Calculated properties

[B3LYP-D4/C-PCM] third transition state in the aqueous cleavage of the Si-O bond of Si(OSiH3)2F-OSiH3 (a cluster model of SiO2) by water (helped by ethylenediamine), 3 further explicit waters, etchant at 1 mol/L, associative path; at this point: Si-O breaks: Si–O(leaving group) distance = 2.299 Å, imaginary-mode frequency ν_i (magnitude) = 167 cm-1
[r²SCAN ΔSCF on r²SCAN+rVV10 geometries] bare Ir(111) slab, Hf atom (bonded to 4 N, and to 2 Ir of the surface) of intact adsorbed Hf(NMe2)4, coverage 0.98 per nm² (remark: its lab check passed, but had no case like this; its calibration, in a metal, may not carry over; less sure for a transition metal in a compound): Hf 4f7/2 core-electron binding energy (CEBE) from E_F on a scale anchored to one measured line = 15.09 eV
[RPBE//rev-vdW-DF2] H2 adsorbed on Rh(111) precovered with 2.0 CH2CHCH2 per nm², 1.01 nm² cell (remark: the same calculation in rev-vdW-DF2 missed its lab check on clean surfaces; it may split as it lands): energy of adsorption (negative = exothermic) = -0.11 eV, adsorption energy relative to that on the clean surface (positive = destabilized) = 0.11 eV
[ωB97M-V//ωB97X-D3(BJ)] gas-phase dissociation Ta(NtBu)(NEt2)⁻ → Ta(NtBu)⁻ + NEt2 (remark: not checked against measurements): dissociation energy D_0 = 3.95 eV